We ran DFT-r2SCAN on a B interstitial in Hf (space group P6$_3$/mmc) (B at its preferred site, with 6 Hf in its coordination shell) and found that its vibrational energy ħω of B in the fixed host (lowest of three modes) is 71 meV, its vibrational energy ħω of B in the fixed host (middle of three modes) is 71 meV and its vibrational energy ħω of B in the fixed host (highest of three modes) is 74 meV. When interstitial B in TaN (space group P-62m) (another low site, B takes a site of N and pushes that atom out, B next to 5 Ta and 1 N, host N displaced off the lattice sites, 0.06 Å from the nearest ideal N site) is calculated with DFT-r2SCAN, the vibrational energy ħω of B in the fixed host (lowest of three modes) is 83 meV, the vibrational energy ħω of B in the fixed host (middle of three modes) is 88 meV and the vibrational energy ħω of B in the fixed host (highest of three modes) is 96 meV.